Simulation summary

* clean Pt(111) vs. amorphous SiO2 with 4.1 OH/nm², initial uptake of bis(2,4-dimethylpentadienyl)ruthenium with no inhibitor, precursor at 10 Pa: transition-state theory on rev-vdW-DF2//r2SCAN+rVV10 (no better than guessing on published processes) (remark: this method missed its lab check on sticking probabilities; first steps on ideal surfaces, not a film's selectivity; one patch of a glass that a learned potential made; the slab has a lower form; this approach missed its lab check on selectivity; uptake on Pt(111) may be too high; uptake on SiO2 is rough) orders of magnitude by which uptake on Pt(111) is faster than on SiO2 at 150 °C 9.5, orders of magnitude by which uptake on Pt(111) is faster than on SiO2 at 250 °C 8.4, orders of magnitude by which uptake on Pt(111) is faster than on SiO2 at 350 °C 7.9